First-principles data

Compound & Space group & Theory & Mean atomic volume [Å^3/atom] \\
\hline
ScNbNi$_{2}$Sn$_{2}$ & #115 & DFT-r2SCAN & 18.3 \\
ErYN$_{2}$ & #166 & r2SCAN+rVV10 & 14.2 \\